According to DFT (r2SCAN), a Ga atom (bonded to 4 O; 2.91 Å from the defect) at interstitial H (charge +1; as a hydroxyl; nearest metals Ga at 2.5 Å, In at 2.6 Å, Zn at 2.7 Å, Ga at 2.9 Å and Ga at 3.3 Å) in amorphous In-Ga-Zn oxide (In:Ga:Zn = 1:3:2) (remark: not checked against measurements; a learned potential made the glass; without the cell's charged background, about 0.2 eV higher per unit of positive charge; with the core hole its sign may differ) has a Ga 1s binding energy shift without final-state effects, relative to the Ga average in the defect-free film of -0.18 eV and an initial-state ΔBE(Ga 1s) vs. the same atom without the defect of 0.12 eV.

At the DFT (r2SCAN) level, a Ga atom (bonded to 4 O; 3.89 Å from the defect) at interstitial H (charge -1; as a hydroxyl; nearest metals Ga at 2.4 Å, In at 2.6 Å, In at 2.7 Å, Zn at 3.3 Å and In at 3.6 Å) in amorphous phase of In-Ga-Zn-O with 3:1:2 cation stoichiometry (remark: not checked against measurements; a learned potential made the glass; it may ionize in a larger cell; metals trap two of the electrons, and in HSE06 such forms are almost never as stable as charge +1; without the cell's charged background, about 0.2 eV higher per unit of positive charge; with the core hole its sign may differ) shows a Ga 1s binding energy shift without final-state effects, relative to the Ga average in the defect-free film of 0.08 eV and an initial-state ΔBE(Ga 1s) vs. the same atom without the defect of -0.03 eV.

At the DFT (r2SCAN) level, a Ga atom (bonded to 4 O and 1 H; to 4 O without the defect; 2.12 Å from the defect) at interstitial H (charge -1; as H on metal; nearest metals Ga at 1.6 Å, Ga at 2.1 Å, Zn at 2.9 Å, Ga at 3.2 Å and Ga at 3.2 Å) in amorphous phase of In-Ga-Zn-O with 2:1:2 cation stoichiometry (remark: not checked against measurements; a learned potential made the glass; usually not the lowest form at this charge; without the cell's charged background, about 0.2 eV higher per unit of positive charge; with the core hole its sign may differ) shows a Ga 1s binding energy shift without final-state effects, relative to the Ga average in the defect-free film of 0.28 eV and an initial-state ΔBE(Ga 1s) vs. the same atom without the defect of 0.16 eV.

At the DFT (r2SCAN) level, a Ga atom (bonded to 5 O; 3.96 Å from the defect) at an O vacancy (charge 0; the missing O was bonded to 1 In and 3 Zn; nearest metals Zn at 1.6 Å, In at 1.7 Å, Zn at 1.8 Å, Zn at 2.8 Å and Zn at 3.3 Å) in InGaZnO4 in the amorphous phase (remark: not checked against measurements; a learned potential made the glass; includes a lasting rearrangement of the glass; with the core hole its sign may differ) shows a Ga 1s binding energy shift without final-state effects, relative to the Ga average in the defect-free film of -0.28 eV and an initial-state ΔBE(Ga 1s) vs. the same atom without the defect of -0.13 eV.

According to DFT (r2SCAN), a Ga atom (bonded to 4 O; 3.39 Å from the defect) at an O vacancy (charge +2; the missing O was bonded to 3 Ga; nearest metals Ga at 2.1 Å, Ga at 2.6 Å, Ga at 2.7 Å, Ga at 3.1 Å and Ga at 3.4 Å) in amorphous In-Ga mixed oxide with a molar In-to-Ga ratio of 1:5 (remark: not checked against measurements; a learned potential made the glass; includes a lasting rearrangement of the glass; without the cell's charged background, about 0.2 eV higher per unit of positive charge; with the core hole its sign may differ) has a Ga 1s binding energy shift without final-state effects, relative to the Ga average in the defect-free film of 0.01 eV and an initial-state ΔBE(Ga 1s) vs. the same atom without the defect of 0.08 eV.

At the DFT (r2SCAN) level, a Ga atom (bonded to 4 O; to 5 O without the defect; 3.26 Å from the defect) at interstitial H (charge +1; as a hydroxyl; nearest metals Ga at 2.6 Å, Zn at 2.6 Å, Ga at 2.6 Å, Ga at 2.9 Å and Ga at 3.3 Å) in amorphous phase of In-Ga-Zn-O with 2:3:1 cation stoichiometry (remark: not checked against measurements; a learned potential made the glass; without the cell's charged background, about 0.2 eV higher per unit of positive charge; with the core hole its sign may differ) shows a Ga 1s binding energy shift without final-state effects, relative to the Ga average in the defect-free film of 0.24 eV and an initial-state ΔBE(Ga 1s) vs. the same atom without the defect of 0.20 eV.

According to DFT (r2SCAN), a Ga atom (bonded to 5 O; 2.83 Å from the defect) at interstitial H (charge -1; as H on metal; nearest metals Ga at 1.6 Å, Ga at 2.5 Å, Ga at 2.6 Å, Ga at 2.8 Å and Ga at 3.7 Å) in Ga2O3 in the amorphous phase (remark: not checked against measurements; a learned potential made the glass; usually not the lowest form at this charge; includes a lasting rearrangement of the glass; without the cell's charged background, about 0.2 eV higher per unit of positive charge; with the core hole its sign may differ) has a Ga 1s binding energy shift without final-state effects, relative to the Ga average in the defect-free film of -0.31 eV and an initial-state ΔBE(Ga 1s) vs. the same atom without the defect of -0.17 eV.

At the DFT (r2SCAN) level, a Ga atom (neighbours O at 1.86, 1.90 and 1.99 Å; H at 1.57 Å; nearest metal Ga at 3.06 Å; 1.57 Å from the defect) at an O vacancy holding two H (charge 0; as two H on metals; the missing O was bonded to 3 Ga; nearest metals Ga at 1.6 Å, Ga at 2.2 Å, Ga at 3.1 Å, Zn at 3.2 Å and Ga at 3.3 Å) in amorphous Ga-Zn mixed oxide with a molar Ga-to-Zn ratio of 2:1 (remark: not checked against measurements; a learned potential made the glass; with the core hole its sign may differ) shows a Ga 1s binding energy shift without final-state effects, relative to the Ga average in the defect-free film of 0.23 eV and an initial-state ΔBE(Ga 1s) vs. the same atom without the defect of -0.07 eV.

According to DFT (r2SCAN), a Ga atom (bonded to 4 O; 2.99 Å from the defect) at an O vacancy holding one H (charge +1; as H on metal; the missing O was bonded to 3 In and 1 Ga; nearest metals Ga at 1.8 Å, In at 2.3 Å, In at 2.4 Å, Ga at 3.2 Å and In at 3.3 Å) in amorphous In-Ga mixed oxide with a molar In-to-Ga ratio of 1:1 (remark: not checked against measurements; a learned potential made the glass; without the cell's charged background, about 0.2 eV higher per unit of positive charge; with the core hole its sign may differ) has a Ga 1s binding energy shift without final-state effects, relative to the Ga average in the defect-free film of 0.02 eV and an initial-state ΔBE(Ga 1s) vs. the same atom without the defect of -0.19 eV.

At the DFT (r2SCAN) level, a Ga atom (bonded to 4 O; 3.97 Å from the defect) at an O vacancy (charge 0; the missing O was bonded to 3 In and 1 Ga; nearest metals Ga at 1.6 Å, In at 1.9 Å, In at 2.4 Å, In at 2.5 Å and In at 3.7 Å) in amorphous In-Ga mixed oxide with a molar In-to-Ga ratio of 3:1 (remark: not checked against measurements; a learned potential made the glass; with the core hole its sign may differ) shows a Ga 1s binding energy shift without final-state effects, relative to the Ga average in the defect-free film of 0.67 eV and an initial-state ΔBE(Ga 1s) vs. the same atom without the defect of 0.06 eV.

According to DFT (r2SCAN), a Ga atom (bonded to 4 O; 3.76 Å from the defect) at an O vacancy (charge +2; the missing O was bonded to 1 In and 2 Ga; nearest metals In at 1.9 Å, Ga at 2.0 Å, Ga at 2.1 Å, In at 3.3 Å and In at 3.4 Å) in amorphous In-Ga oxide (In:Ga = 1:2) (remark: not checked against measurements; a learned potential made the glass; includes a lasting rearrangement of the glass; without the cell's charged background, about 0.2 eV higher per unit of positive charge; with the core hole its sign may differ) has a Ga 1s binding energy shift without final-state effects, relative to the Ga average in the defect-free film of -0.07 eV and an initial-state ΔBE(Ga 1s) vs. the same atom without the defect of -0.20 eV.

According to DFT (r2SCAN), a Ga atom (bonded to 4 O; 2.93 Å from the defect) at an O vacancy holding two H (charge +2; as one H on metal and a hydroxyl; the missing O was bonded to 2 In and 2 Zn; nearest metals In at 2.0 Å, Zn at 2.2 Å, In at 2.4 Å, Zn at 2.7 Å and Zn at 3.1 Å) in amorphous In-Ga-Zn oxide (In:Ga:Zn = 3:1:1) (remark: not checked against measurements; a learned potential made the glass; without the cell's charged background, about 0.2 eV higher per unit of positive charge; with the core hole its sign may differ) has a Ga 1s binding energy shift without final-state effects, relative to the Ga average in the defect-free film of 0.14 eV and an initial-state ΔBE(Ga 1s) vs. the same atom without the defect of 0.03 eV.

At the DFT (r2SCAN) level, a Ga atom (bonded to 4 O; 3.02 Å from the defect) at an O vacancy holding one H (charge +1; as H on metal; the missing O was bonded to 2 Ga and 2 Zn; nearest metals Ga at 1.9 Å, Zn at 2.1 Å, Zn at 2.5 Å, Ga at 3.0 Å and Zn at 3.1 Å) in amorphous In-Ga-Zn oxide (In:Ga:Zn = 1:3:6) (remark: not checked against measurements; a learned potential made the glass; without the cell's charged background, about 0.2 eV higher per unit of positive charge; with the core hole its sign may differ) shows a Ga 1s binding energy shift without final-state effects, relative to the Ga average in the defect-free film of -0.02 eV and an initial-state ΔBE(Ga 1s) vs. the same atom without the defect of 0.26 eV.

According to DFT (r2SCAN), a Ga atom (bonded to 4 O; 3.42 Å from the defect) at an O vacancy (charge +2; the missing O was bonded to 1 In and 3 Zn; nearest metals Zn at 2.4 Å, Zn at 2.4 Å, Zn at 2.4 Å, In at 2.6 Å and Zn at 3.1 Å) in amorphous phase of In-Ga-Zn-O with 1:1:4 cation stoichiometry (remark: not checked against measurements; a learned potential made the glass; includes a lasting rearrangement of the glass; without the cell's charged background, about 0.2 eV higher per unit of positive charge; with the core hole its sign may differ) has a Ga 1s binding energy shift without final-state effects, relative to the Ga average in the defect-free film of 0.17 eV and an initial-state ΔBE(Ga 1s) vs. the same atom without the defect of 0.07 eV.

According to DFT (r2SCAN), a Ga atom (bonded to 5 O; to 4 O without the defect; 3.85 Å from the defect) at interstitial H (charge -1; as a hydroxyl; nearest metals In at 2.4 Å, Zn at 2.5 Å, In at 2.5 Å, In at 2.8 Å and In at 2.9 Å) in amorphous In-Ga-Zn oxide (In:Ga:Zn = 4:1:1) (remark: not checked against measurements; a learned potential made the glass; metals trap two of the electrons, and in HSE06 such forms are almost never as stable as charge +1; includes a lasting rearrangement of the glass; without the cell's charged background, about 0.2 eV higher per unit of positive charge; with the core hole its sign may differ) has a Ga 1s binding energy shift without final-state effects, relative to the Ga average in the defect-free film of 0.09 eV and an initial-state ΔBE(Ga 1s) vs. the same atom without the defect of -0.06 eV.

At the DFT (r2SCAN) level, a Ga atom (neighbours O at 1.81, 1.87, 1.93 and 1.98 Å; H at 1.83 Å; nearest metal In at 3.01 Å; 1.83 Å from the defect) at an O vacancy holding one H (charge +1; as H on metal; the missing O was bonded to 1 In, 1 Ga and 2 Zn; nearest metals Ga at 1.8 Å, Zn at 2.0 Å, In at 2.1 Å, Zn at 2.7 Å and Zn at 3.0 Å) in amorphous phase of In-Ga-Zn-O with 5:1:6 cation stoichiometry (remark: not checked against measurements; a learned potential made the glass; without the cell's charged background, about 0.2 eV higher per unit of positive charge; with the core hole its sign may differ) shows a Ga 1s binding energy shift without final-state effects, relative to the Ga average in the defect-free film of 0.37 eV and an initial-state ΔBE(Ga 1s) vs. the same atom without the defect of 0.56 eV.